DFT results

F⁻-mediated splitting of Si(OH)F2-OSiH3 (SiO2 model cluster) at its Si–O bond under aqueous conditions, 2 additional explicit water molecules, 1 M etchant, associative mechanism
functional: B3LYP-D4/C-PCM
remark: this method missed its lab check
free-energy increase ΔG at 25 °C between the two states identified by ωB97M-V as setting the barrier: 74.9 kJ mol⁻¹

lanthanum- and gadolinium-doped HfO2 in the nonpolar Pbcn o-phase (3.12% and 3.12% of cation sites, respectively) with a compensating oxygen deficiency of 1.56% of the O sites, zero pressure, one Hf30LaGdO63 SQS
functional: r2SCAN+rVV10
average volume per cation: 36.58 Å3